| compound | symmetry | case | theory | remark | result |
|---|---|---|---|---|---|
| Si$_{0.5}$Ge$_{0.5}$(100)-2×1 with one H saturating the dangling bond of each dimer atom | - | etch step (*Ge)(*Si)GeF2 + HF(g) → (*Ge)GeF3 + *SiH (HF breaking the Ge-Si back bond; once the site has reacted with 1 HF), at the Ge that starts bonded to F at 1.75, F at 1.77, Si at 2.39 and Ge at 2.43 Å, whose 2.39 Å bond breaks, 1.22 nm² cell | r2SCAN+rVV10 | its k-points omit Γ, so the gap may be too wide; one random arrangement of the alloy | position of the slab's highest filled level prior to reaction, with the vacuum level set to zero -5.43 eV; lowest unoccupied level of the slab relative to the vacuum level before reaction -3.69 eV |
| ZrSi2 | Cmcm | cleavage on the (010) plane, C49 structure, axes c < a < b, cut between atomic planes 1.53 Å apart, with Si outermost on both sides | r2SCAN | - | broken-bond density 44.4 per nm²; longitudinal stiffness coefficient C$_{nnnn}$ along the plane normal n 188 GPa |
| hexagonal silicon carbide | P6$_3$mc | Cr dopant on the Si sublattice at the C core of the 90° Shockley partial on the basal plane, 4H polytype, Burgers vector 1/3⟨1-100⟩, line along ⟨11-20⟩, glide plane (0001), core structure: glide set, with the single-period reconstruction, one defect per 12.3 Å of line | dielectric-dependent r2SCAN hybrid on r2SCAN geometries | the same calculation in r2SCAN missed its lab check in Si | dislocation binding energy of the defect with charge 0, positive if attractive 0.99 eV |
| monoclinic-phase HfO$_2$(001) capacitor with Ti$_3$AlC(001) electrodes | - | O atom (bonded to 1 Al at 2.01 Å, 1 Ti at 2.03 Å and 2 Hf at 2.09 to 2.12 Å; 2.4 Å from the defect's centre; 1.5 Å into the monoclinic HfO2(001) from the electrode's outer plane) at interstitial H (1.8 Å into the monoclinic HfO2(001) from the electrode's outer plane) in a stack | LAK ΔSCF on r2SCAN geometries | atoms' shifts narrowly missed their lab check; one small model of the interface; the stack's own moments are left out; the shift's zero is unsure by a few tenths of an eV | O 1s binding energy shift referenced to the average in defect-free monoclinic HfO$_2$(001) at 3–5.5 Å from the metal -0.52 eV |